When the (010) face of CsCl2 [C2/m] (film thickness 7.1 Å) is calculated with HLE16, the calculated band gap is 0.90 eV.

When NiPd2Pt2Co3 [P-4m2] is calculated with DFT-PBEsol, the density of states within about 0.4 eV of the Fermi level is 1.264 states/eV per atom, the spin polarisation near the Fermi level is -57.59 % and the largest spin moment on one atom is 1.897 μB.

When Sn_{Ga} (site 2 of 3) in Al3Ga4CuLa2 [C222] (site fraction 1/12) is calculated with DFT-r2SCAN, the substitution energy is 0.89 eV.

We ran DFT-r2SCAN on Pd_{Rh} in RhZrMg [Pnma] (site fraction 1/8) and found that its lattice constant a is 5.659 Å, its lattice constant b is 4.733 Å, its lattice constant c is 8.198 Å, its mean distance from the doped site to its 8 nearest neighbours is 2.852 Å and its change in volume per atom is 0.735 %.

We ran HSEsol on the (100) face of CrRbCl3 [C2/c] (film thickness 12.0 Å) (remark: not the ground state) and found that its magnetic moment is 0.80 μB per atom.

When Al_{In} (next to 2 Sb and 2 Te) in In3AgSb2Te2 [P-4m2] (site fraction 1/12) is calculated with DFT-PBEsol, the substitution energy is -0.12 eV.

When ordered MgNi5As0.5P1.5 [C2] is calculated with HSE03 (remark: doubtful: it includes the strain energy of another functional's geometry), the energy of mixing from MgNi5P2 and MgNi5As2 in the Immm structure is 3.284 meV/atom.

We ran DFT-r2SCAN on Cd_{In} in ordered CuIn0.5Ga0.5Te2 [I-42m] (site fraction 1/4) and found that its lattice constant a is 6.126 Å, its lattice constant c is 12.24 Å, its mean distance from the doped site to its 4 nearest neighbours is 2.812 Å and its change in volume per atom is -0.286 %.

We ran DFT-PBEsol on magnesium sulfate (MgSO4) [F-43m] and found that its onset of strong absorption (10 per μm) is 8.108 eV, its reflectance at 589 nm is 3.006 %, its refractive index at 589 nm is 1.419, its extinction coefficient at 589 nm is 0.000, its refractive index at 193 nm is 1.579 and its extinction coefficient at 193 nm is 0.005. Experiment gives MgSO4 (phase not stated) a refractive index of 1.568 (at 589 nm).

We ran rMS-RPBEl on SnFe2Sr3O9 [P-3m1] and found that its density of states within about 0.4 eV of the Fermi level is 0.114 states/eV per atom, its spin polarisation near the Fermi level is 35.04 % and its largest spin moment on one atom is 3.349 μB.

We ran DFT-HSE06 on neutral Se_{i} in ordered Li2S0.5Se0.5 [P4/mmm] (48 atoms per supercell) and found that its calculated widest gap near the Fermi level is 3.359 eV and its calculated gap between filled and empty levels is 3.359 eV.

We ran SevenNet-l3i5 (machine-learned potential) on Bi3GaAl2Cd3Te3 [Cm] and found that its volume is 35.0 Å³ per atom.

When the (101) face of AgZr5 [P4/mmm] (film thickness 12.2 Å) is calculated with HISS, the calculated band gap is 0.00 eV.

When ordered In0.5Ga0.5As0.75Sb0.25 [Fmm2] is calculated with r2SCAN+rVV10, the calculated gap between filled and empty levels is 0.147 eV.

We ran BEEF-vdW on GaInZn2Sr [I4mm] (remark: doubtful: it includes the strain energy of another functional's geometry) and found that its formation energy is -0.28 eV per atom.

We ran DFT-PBEsol on Cs_{Rb} in HgNaRb2F6 [I4/m] (doped with 10% cesium) and found that its lattice constant a is 6.172 Å, its lattice constant c is 8.978 Å, its mean distance from the doped site to its 12 nearest neighbours is 3.171 Å and its change in volume per atom is 0.636 %.

When the (11-20) face of Zn3BeS2Se2 [R3m] (film thickness 9.5 Å) is calculated with DFT-HSE06, the calculated smallest direct gap is 3.416 eV.

When neutral Li_{i} in TiZr2Pb3O9 [P3m1] (30 atoms per supercell) is calculated with DFT (LDA) (remark: doubtful), the net spin moment of the cell is 0.000 μB and the largest spin moment on one atom is 0.001 μB.

We ran TM on Ni_{Pd} in PdIrHf4 [P4/mcc] (site fraction 1/4) (remark: doubtful: it includes the strain energy of another functional's geometry) and found that its substitution energy is 0.45 eV.

When InPdPtY [P-3m1] is calculated with rev-vdW-DF2, the density of states within about 0.4 eV of the Fermi level is 0.522 states/eV per atom.

We ran r2SCAN+D3(BJ) on the (001) face of CuSrO4 [P-1] (film thickness 18.4 Å) and found that its work function is 5.07 eV.

We ran DFT-HSE06 on neutral Bi_{Ba} in BiBa4P [P4/mmm] (24 atoms per supercell) and found that its density of states within about 0.4 eV of the Fermi level is 0.416 states/eV per atom.

When the (100) face of chromium diphosphide (CrP2) [C2/m] (film thickness 7.1 Å) is calculated with r2SCAN+rVV10, the work function is 4.76 eV.

We ran HSE12s on the (110) face of Ti5CN4 [I4/mmm] (film thickness 8.4 Å) and found that its work function is 2.77 eV.